* gas-phase reaction Ti(NHtBu)(OMe)3 → Ti(NH2)(OMe)3 + Me2C=CH2: ωB97M-V//PBE0-D3(BJ) (remark: not checked against measurements) molar enthalpy of reaction, Δ_rH_m, at 298 K 70.9 kJ mol⁻¹, reaction Gibbs energy, ΔrG, at T = 298 K and p = 1 bar 15 kJ mol⁻¹, reaction Gibbs energy, ΔrG, at T = 500 K and p = 1 bar -25 kJ mol⁻¹, reaction Gibbs energy, ΔrG, at T = 700 K and p = 1 bar -65 kJ mol⁻¹
* gaseous MoO(NHSiH2NHSiH2F)F3: ωB97X-D3(BJ) dipole moment 4.14 D